First-principles data

1. gaseous MoOClI, name: chloroiodooxomolybdenum: ωB97X-D3(BJ) r(Mo-O) 1.637 Å, r(Mo-Cl) 2.268 Å, r(Mo-I) 2.586 Å, Cl-Mo-I bond angle 121 deg, Cl-Mo-O bond angle 122 deg, I-Mo-O bond angle 118 deg
2. gaseous Mo(O)H2, name: dihydridooxomolybdenum: ωB97X-D3(BJ) r(Mo-O) 1.642 Å, central atom–ligand distance d(Mo–H) 1.743 Å, angle H-Mo-H 125 deg, narrowest H–Mo–O angle 117 deg, θ_max(H–Mo–O) 118 deg
3. gaseous MoOClI⁻, doublet, anion of: chloroiodooxomolybdenum: ωB97X-D3(BJ) r(Mo-O) 1.655 Å, r(Mo-Cl) 2.341 Å, r(Mo-I) 2.657 Å, Cl-Mo-I bond angle 123 deg, Cl-Mo-O bond angle 121 deg, I-Mo-O bond angle 116 deg
4. gas-phase reaction MoCl5 + SiF(OH)(OSiH3)2 → Mo(OSiF(OSiH3)2)Cl4 + HCl, second reactant: a molecular model of a silanol beside a fluoride; surface modeled: silica: ωB97X-D3(BJ) r(Mo–O) for the bond formed in the first product 1.77 Å, MBO of the newly formed Mo–O bond in product 1 1.12, Mo Hirshfeld charge (first product) 0.75 e, length of the newly formed H–Cl bond in the second product 1.28 Å, MBO(H–Cl) for the new bond in the second product 0.99
5. CuAl2 in I4/mcm, No. 140, Mo_Al + O_i defect complex, θ-phase supercell with 96 lattice sites: r2SCAN meta-GGA Mo–O distance in the lowest-energy configuration found 3.68 Å
6. gaseous MoO2Cl(NEtMe), name: chloro(ethylmethylamido)dioxomolybdenum: ωB97X-D3(BJ) central atom–ligand distance d(Mo–O) 1.677 Å, r(Mo-Cl) 2.280 Å, r(Mo-N) 1.891 Å, Cl-Mo-N bond angle 108 deg, narrowest Cl–Mo–O angle 110 deg, θ_max(Cl–Mo–O) 111 deg
7. gaseous Mo(acac)2, name: bis(acetylacetonato)molybdenum: ωB97X-D3(BJ) central atom–ligand distance d(Mo–O) 2.090 Å, smallest O–Mo–O bond angle 87 deg, maximum O–Mo–O valence angle 180 deg
8. gaseous MoO2Me⁺, singlet, cation of: methyldioxomolybdenum: ωB97X-D3(BJ) central atom–ligand distance d(Mo–O) 1.640 Å, r(Mo-C) 2.056 Å, narrowest C–Mo–O angle 103 deg, θ_max(C–Mo–O) 104 deg, angle O-Mo-O 105 deg
9. gas-phase oxygen transfer MoO2(acac)2 + CO → MoO(acac)2 + CO2, acac: acetylacetonate: ωB97X-D3(BJ) r(Mo–O) of the reacting bond in the first reactant 1.67 Å, Mayer bond order of the reacting Mo-O bond in the first reactant 2.04, atomic charge of Mo in the first reactant from Hirshfeld population analysis 0.93 e
10. gas-phase reaction MoH2Cp2 + Si(OH)(OSiH3)3 → MoHCp2(OH) + SiH(OSiH3)3, second reactant: a molecular model of a lone silanol; surface modeled: silica: ωB97X-D3(BJ) r(Mo–O) for the bond formed in the first product 2.04 Å, MBO of the newly formed Mo–O bond in product 1 0.85, Mo Hirshfeld charge (first product) 0.49 e, length of the newly formed Si–H bond in the second product 1.47 Å, MBO(Si–H) for the new bond in the second product 0.97, Hirshfeld charge of the reaction-site Si atom in the second product 0.56 e
11. gas-phase reaction MoOCl4 + Si(OOH)(OSiH3)3 → MoO(OOSi(OSiH3)3)Cl3 + HCl, second reactant: a molecular model of a hydroperoxide; surface modeled: silica: ωB97X-D3(BJ) (remark: the new group bends back onto the metal, which a surface may not allow) r(Mo–O) for the bond formed in the first product 1.87 Å, MBO of the newly formed Mo–O bond in product 1 1.05, Mo Hirshfeld charge (first product) 0.83 e
12. gaseous Mo(O)H, name: hydridooxomolybdenum: ωB97X-D3(BJ) r(Mo-O) 1.659 Å, r(Mo-H) 1.744 Å, H-Mo-O bond angle 120 deg
13. gaseous MoOCl2, name: dichlorooxomolybdenum: ωB97X-D3(BJ) r(Mo-O) 1.639 Å, central atom–ligand distance d(Mo–Cl) 2.268 Å, angle Cl-Mo-Cl 120 deg, Cl-Mo-O bond angle 120 deg
14. the third transition state in the aqueous cleavage of the Mo-O bond of MoO2(OH)-OMoO2OH (a cluster model of MoO3) by HO2⁻ (keeping its O-O bond), 3 further explicit waters, etchant at 1 mol/L, a path on which the metal first binds the new group; at this point: Mo-O breaks: B3LYP-D4/C-PCM (remark: the vibrations don't confirm a saddle) Mo-O bond distance (bond to the leaving group) 2.699 Å, imaginary frequency (absolute value) 22 cm^-1
15. gaseous MoO2Br2⁻, doublet, anion of: dibromodioxomolybdenum: ωB97X-D3(BJ) central atom–ligand distance d(Mo–O) 1.697 Å, central atom–ligand distance d(Mo–Br) 2.494 Å, angle Br-Mo-Br 96 deg, narrowest Br–Mo–O angle 110 deg, θ_max(Br–Mo–O) 111 deg, angle O-Mo-O 117 deg
16. gaseous MoOBr3⁺, singlet, cation of: tribromooxomolybdenum: ωB97X-D3(BJ) r(Mo-O) 1.623 Å, central atom–ligand distance d(Mo–Br) 2.302 Å, angle Br-Mo-Br 111 deg, Br-Mo-O bond angle 108 deg
17. the gas-phase reaction MoCl5 + HOSiH2OSiH2OH → Mo(OSiH2OSiH2OH)Cl4 + HCl, second reactant: a molecular model of a pair of neighbouring silanols; surface modeled: silica: ωB97X-D3(BJ) (remark: the new group bends back onto the metal, which a surface may not allow) r(Mo–O) for the bond formed in the first product 1.81 Å, MBO of the newly formed Mo–O bond in product 1 1.10, r(H–O) for the bond formed in the first product 0.97 Å, MBO of the newly formed H–O bond in product 1 0.91, Mo Hirshfeld charge (first product) 0.73 e
18. gaseous MoO2ClBr⁻, doublet, anion of: bromochlorodioxomolybdenum: ωB97X-D3(BJ) central atom–ligand distance d(Mo–O) 1.698 Å, r(Mo-Cl) 2.350 Å, r(Mo-Br) 2.498 Å, Br-Mo-Cl bond angle 96 deg, narrowest Br–Mo–O angle 110 deg, θ_max(Br–Mo–O) 111 deg
19. the gas-phase protolysis MoO2F2 + HCOOH → MoO2(HCOO)F + HF: ωB97X-D3(BJ) r(Mo–O) for the bond formed in the first product 2.14 Å, MBO of the newly formed Mo–O bond in product 1 0.97, Mo Hirshfeld charge (first product) 1.02 e, length of the newly formed H–F bond in the second product 0.93 Å, MBO(H–F) for the new bond in the second product 0.97
20. first intermediate in the aqueous cleavage of the Mo-O bond of MoO2(OH)-OMoO2OH (a cluster model of MoO3) by HO2⁻ (keeping its O-O bond), 3 further explicit waters, etchant at 1 mol/L, a path on which the metal first binds the new group; at this point: with the bond whole and a new group other than water on the metal: B3LYP-D4/C-PCM Mo-O bond distance (bond to the leaving group) 1.913 Å
21. gas-phase reaction MoOCl4 + HOSiH2OSiH2OH → MoO(OSiH2OSiH2OH)Cl3 + HCl, second reactant: a molecular model of a pair of neighbouring silanols; surface modeled: silica: ωB97X-D3(BJ) (remark: the new group bends back onto the metal, which a surface may not allow) r(Mo–O) for the bond formed in the first product 1.84 Å, MBO of the newly formed Mo–O bond in product 1 1.01, r(H–O) for the bond formed in the first product 0.97 Å, MBO of the newly formed H–O bond in product 1 0.91, Mo Hirshfeld charge (first product) 0.87 e